Computed values

compound  system  theory  remark  result
amorphous indium zinc oxide with an atomic In:Zn ratio of 1:3  Zn atom (bonded to 4 O; 3.90 Å from the defect) at an O vacancy holding two H (charge 0; as two H on metals; the missing O was bonded to 4 Zn; nearest metals Zn at 1.7 Å, Zn at 2.0 Å, Zn at 2.5 Å, Zn at 3.1 Å and Zn at 3.4 Å)  HSE06 on r2SCAN geometries  such values missed their lab check; a learned potential made the glass; includes a lasting rearrangement of the glass  quadrupole coupling C_Q of ⁶⁷Zn -24.9 MHz
a-InGaZnO (In:Ga:Zn = 1:2:1)  Zn atom (bonded to 4 O at 1.88 to 2.06 Å), defect-free, melt-quenched sample 5  r2SCAN with semicore states  such values missed their lab check; a learned potential made the glass  quadrupole coupling C_Q of ⁶⁷Zn 30.7 MHz
amorphous gallium zinc oxide with an atomic Ga:Zn ratio of 1:1  Zn atom (bonded to 5 O at 1.93 to 2.29 Å), defect-free, melt-quenched sample 5  LAK on r2SCAN geometries  such values missed their lab check; a learned potential made the glass; the sign means little, as η is near 1  quadrupole coupling C_Q of ⁶⁷Zn -21.9 MHz
amorphous gallium zinc oxide with an atomic Ga:Zn ratio of 1:5  Zn atom (bonded to 4 O; 3.69 Å from the defect) at an O vacancy (charge +2; the missing O was bonded to 4 Zn; nearest metals Zn at 2.1 Å, Zn at 2.6 Å, Zn at 2.7 Å, Zn at 2.8 Å and Zn at 3.4 Å)  r2SCAN  such values missed their lab check; a learned potential made the glass  quadrupole coupling C_Q of ⁶⁷Zn -18.8 MHz; field-gradient asymmetry η 0.82
a-InGaZnO (In:Ga:Zn = 2:1:3)  Zn atom (bonded to 5 O; 3.17 Å from the defect) at interstitial H (charge -1; as H on metal; nearest metals Ga at 1.6 Å, In at 1.9 Å, Zn at 2.7 Å, Zn at 3.0 Å and Ga at 3.2 Å)  r2SCAN  such values missed their lab check; a learned potential made the glass; usually not the lowest form at this charge  quadrupole coupling C_Q of ⁶⁷Zn 10.2 MHz; field-gradient asymmetry η 0.55
a-InGaZnO (In:Ga:Zn = 2:1:2)  Zn atom (bonded to 4 O; 2.83 Å from the defect) at an O vacancy holding one H (charge +1; as H on metal; the missing O was bonded to 2 In and 1 Zn; nearest metals In at 2.1 Å, Zn at 2.5 Å, Zn at 2.6 Å, In at 2.7 Å and Zn at 3.2 Å)  r2SCAN  such values missed their lab check; a learned potential made the glass  quadrupole coupling C_Q of ⁶⁷Zn -23.3 MHz; field-gradient asymmetry η 0.50
amorphous In-Zn oxide (In:Zn = 5:1)  Zn atom (bonded to 4 O at 1.95 to 2.02 Å), defect-free, quenched sample 5  r2SCAN with semicore states  such values missed their lab check; a learned potential made the glass  quadrupole coupling C_Q of ⁶⁷Zn 27.7 MHz
a-InGaZnO (In:Ga:Zn = 1:4:1)  Zn atom (bonded to 4 O at 1.92 to 2.05 Å), defect-free, melt-quenched sample 6  LAK on r2SCAN geometries  such values missed their lab check; a learned potential made the glass  quadrupole coupling C_Q of ⁶⁷Zn 24.0 MHz
amorphous In-Ga-Zn oxide (In:Ga:Zn = 2:1:1)  Zn atom (bonded to 3 O; to 4 O without the defect; 2.86 Å from the defect) at interstitial H (charge -1; as H on metal; nearest metals In at 1.8 Å, In at 2.7 Å, Zn at 2.8 Å, Zn at 2.9 Å and Zn at 3.5 Å)  LAK on r2SCAN geometries  such values missed their lab check; a learned potential made the glass; usually not the lowest form at this charge; the sign means little, as η is near 1  quadrupole coupling C_Q of ⁶⁷Zn -46.9 MHz
a-InGaZnO (In:Ga:Zn = 4:1:1)  Zn atom (bonded to 4 O at 1.95 to 2.14 Å), defect-free, melt-quenched sample 6  r2SCAN with semicore states  such values missed their lab check; a learned potential made the glass  quadrupole coupling C_Q of ⁶⁷Zn 22.7 MHz
a-InGaZnO (In:Ga:Zn = 1:1:2)  Zn atom (bonded to 4 O; 3.89 Å from the defect) at an O vacancy (charge 0; the missing O was bonded to 2 Ga and 1 Zn; nearest metals Ga at 1.5 Å, Ga at 1.7 Å, Zn at 2.0 Å, Zn at 3.5 Å and Ga at 3.6 Å)  LAK on r2SCAN geometries  such values missed their lab check; a learned potential made the glass  quadrupole coupling C_Q of ⁶⁷Zn -14.1 MHz
amorphous gallium zinc oxide with an atomic Ga:Zn ratio of 2:1  Zn atom (with a share of the trapped electrons; neighbours O at 2.01, 2.01 and 2.23 Å; nearest metal Ga at 2.49 Å; 1.6 Å from the defect) at an O vacancy (charge 0; the missing O was bonded to 2 Ga and 1 Zn; nearest metals Zn at 1.6 Å, Ga at 1.7 Å, Ga at 2.4 Å, Ga at 3.1 Å and Ga at 3.2 Å)  HSE06 on r2SCAN geometries  such values missed their lab check; a learned potential made the glass  quadrupole coupling C_Q of ⁶⁷Zn 25.5 MHz; field-gradient asymmetry η 0.27
low-density non-crystalline InGaZnO4 (mass density 5.53 g/cm³)  Zn atom (bonded to 3 O and 1 H; to 3 O without the defect; 1.68 Å from the defect) at two interstitial H from a split H2 (charge 0; as one H on metal and a hydroxyl; the metals nearest to either H are Zn at 1.7 Å, Zn at 1.7 Å, Zn at 2.3 Å, Ga at 2.4 Å and Ga at 2.6 Å)  HSE06 on r2SCAN geometries  such values missed their lab check; a learned potential made the glass  quadrupole coupling C_Q of ⁶⁷Zn -10.7 MHz
amorphous indium zinc oxide with an atomic In:Zn ratio of 1:5  Zn atom (bonded to 4 O at 1.88 to 2.11 Å), defect-free, melt-quenched sample 6  r2SCAN with semicore states  such values missed their lab check; a learned potential made the glass  quadrupole coupling C_Q of ⁶⁷Zn -25.0 MHz
amorphous In-Ga-Zn oxide (In:Ga:Zn = 5:1:6)  Zn atom (neighbours O at 2.00, 2.01, 2.09 and 2.21 Å; H at 1.71 Å; nearest metal Zn at 2.85 Å; 1.71 Å from the defect) at interstitial H (charge -1; as H on metal; nearest metals Zn at 1.7 Å, In at 1.9 Å, Zn at 2.2 Å, Zn at 3.3 Å and Zn at 3.3 Å)  LAK on r2SCAN geometries  such values missed their lab check; a learned potential made the glass; usually not the lowest form at this charge  quadrupole coupling C_Q of ⁶⁷Zn 18.4 MHz; field-gradient asymmetry η 0.70
amorphous indium zinc oxide with an atomic In:Zn ratio of 1:1  Zn atom (bonded to 4 O at 1.95 to 2.00 Å) (the lower in coupling of 2 such), defect-free, melt-quenched sample 7  LAK on r2SCAN geometries  such values missed their lab check; a learned potential made the glass  quadrupole coupling C_Q of ⁶⁷Zn -8.9 MHz
amorphous In-Ga-Zn oxide (In:Ga:Zn = 3:1:2)  Zn atom (bonded to 4 O; 3.00 Å from the defect) at an O vacancy with one H 2.3 Å away (charge -1; as H on metal; the missing O was bonded to 3 In and 1 Ga; the metals nearest to the vacant site are Ga at 1.8 Å, In at 2.1 Å, In at 2.3 Å, In at 2.7 Å and Zn at 3.0 Å)  r2SCAN  such values missed their lab check; a learned potential made the glass; the structure isn't a minimum in HSE06; it may ionize in a larger cell; metals trap two of the electrons, and in HSE06 such forms are almost never as stable as charge +1  quadrupole coupling C_Q of ⁶⁷Zn 27.5 MHz; field-gradient asymmetry η 0.55
a-InGaZnO (In:Ga:Zn = 1:3:6)  Zn atom (bonded to 4 O; 3.61 Å from the defect) at an O vacancy (charge 0; the missing O was bonded to 1 Ga and 2 Zn; nearest metals Zn at 1.3 Å, Ga at 1.6 Å, Ga at 2.8 Å, Zn at 2.9 Å and Zn at 3.4 Å)  HSE06 on r2SCAN geometries  such values missed their lab check; a learned potential made the glass  quadrupole coupling C_Q of ⁶⁷Zn -14.1 MHz
amorphous gallium zinc oxide with an atomic Ga:Zn ratio of 1:2  Zn atom (bonded to 4 O at 1.87 to 2.03 Å), defect-free, melt-quenched sample 3  LAK on r2SCAN geometries  such values missed their lab check; a learned potential made the glass; the sign means little, as η is near 1  quadrupole coupling C_Q of ⁶⁷Zn 15.8 MHz
a-InGaZnO (In:Ga:Zn = 10:1:1)  Zn atom (bonded to 4 O; 3.59 Å from the defect) at an O vacancy holding one H (charge -1; as H on metal; the missing O was bonded to 2 In and 1 Ga; nearest metals In at 1.6 Å, In at 2.1 Å, Ga at 2.4 Å, Zn at 3.6 Å and In at 3.9 Å)  r2SCAN  such values missed their lab check; a learned potential made the glass; it may ionize in a larger cell; metals trap two of the electrons, and in HSE06 such forms are almost never as stable as charge +1  quadrupole coupling C_Q of ⁶⁷Zn -26.4 MHz; field-gradient asymmetry η 0.63
amorphous gallium zinc oxide with an atomic Ga:Zn ratio of 5:1  Zn atom (bonded to 4 O; to 5 O without the defect; 2.39 Å from the defect) at an O vacancy with one H 2.2 Å away (charge -1; as H on metal; the missing O was bonded to 2 Ga and 1 Zn; the metals nearest to the vacant site are Ga at 1.4 Å, Ga at 1.6 Å, Zn at 2.4 Å, Ga at 2.7 Å and Zn at 3.1 Å)  HSE06 on r2SCAN geometries  such values missed their lab check; a learned potential made the glass; metals trap two of the electrons  quadrupole coupling C_Q of ⁶⁷Zn 30.8 MHz
a-InGaZnO (In:Ga:Zn = 3:1:1)  Zn atom (bonded to 4 O; 2.29 Å from the defect) at an O vacancy (charge 0; the missing O was bonded to 2 In and 2 Zn; nearest metals Zn at 1.5 Å, In at 1.9 Å, In at 2.3 Å, Zn at 2.3 Å and Zn at 3.5 Å)  r2SCAN  such values missed their lab check; a learned potential made the glass; it may ionize in a larger cell  quadrupole coupling C_Q of ⁶⁷Zn 26.1 MHz; field-gradient asymmetry η 0.61
amorphous In-Ga-Zn oxide (In:Ga:Zn = 1:3:2)  Zn atom (bonded to 4 O at 1.86 to 2.08 Å), defect-free, quenched sample 6  LAK on r2SCAN geometries  such values missed their lab check; a learned potential made the glass  quadrupole coupling C_Q of ⁶⁷Zn -22.4 MHz
a-InGaZnO (In:Ga:Zn = 5:1:3)  Zn atom (bonded to 4 O; 3.68 Å from the defect) at interstitial H (charge -1; as H on metal; nearest metals Zn at 1.7 Å, In at 1.9 Å, Zn at 2.6 Å, In at 3.2 Å and In at 3.3 Å)  r2SCAN  such values missed their lab check; a learned potential made the glass; usually not the lowest form at this charge; includes a lasting rearrangement of the glass  quadrupole coupling C_Q of ⁶⁷Zn 21.7 MHz; field-gradient asymmetry η 0.53